Simulation summary

[PBEsol] Bi₂Sb₂Se₃Te₃, two-dimensional crystal (remark: doubtful): E_vac − E_CBM = 4.81 eV
[revPBE] Al2PAs in R3m, (11-20) surface, 17.8 Å film: E_vac − E_CBM = 4.37 eV
[PBE] ordered Si₀.₅Ge₀.₅ (0001) in P6̄m2, 6.5 Å film, hydrogen-capped: E_vac − E_CBM = 3.50 eV
[PBE] lanthanum niobate (LaNbO₄) in I4₁/a, (001) surface plane, 8.8 Å film: E_vac − E_CBM = 3.01 eV
[rSCAN] GeSb₂S₂Te₂ in R3m, two-dimensional crystal, 1 layer (remark: doubtful): E_vac − E_CBM = 4.17 eV
[r²SCAN+D3(BJ)] lithium nitride (Li₃N) in P6/mmm, (112̄0) surface plane, 12.6 Å film: E_vac − E_CBM = 2.68 eV
[HSE06@PBE] 4H-SnS2 in P63mc, sheet, 4 layers (remark: doubtful): E_vac − E_CBM = 5.13 eV; vs measured: SnS2 (P-3m1): electron affinity = 4.16 eV (single crystal, 300 K, slight surface contamination, possible band bending, XPS and IPES)
[PBE+D4] tetragonal BiOCl in P4/nmm, sheet, 1 layer: E_vac − E_CBM = 4.64 eV
[LAK] TiSn4S10 in C2/m, sheet, 1 layer: E_vac − E_CBM = 5.71 eV
[PBE+D3(BJ)] ordered In₀.₅Ga₀.₅Se in P3̄m1, two-dimensional crystal, 3 layers (remark: doubtful): E_vac − E_CBM = 4.64 eV
[HSE06] Cr₃AlO₄Cl₄, two-dimensional crystal (remark: doubtful): E_vac − E_CBM = 4.08 eV
[r2SCAN] HfTe2 in Fd-3m, (001) surface, 14.1 Å film: E_vac − E_CBM = 5.08 eV
[HSE06@PBE] BaTlSiH (112̄0) in P3m1, 11.3 Å film: E_vac − E_CBM = 3.15 eV
[WC] zinc blende aluminum phosphide (110) in F4̄3m, 9.7 Å film: E_vac − E_CBM = 4.59 eV
[PBE+D3] BiSb3Te6 in Cm, sheet, 1 layer: E_vac − E_CBM = 4.20 eV
[HSE06@PBE] SiO2 in Pna21, (100) surface, 5.1 Å film: E_vac − E_CBM = 2.31 eV; vs measured: SiO2 (amorphous): electron affinity = 0.9 eV (298 K)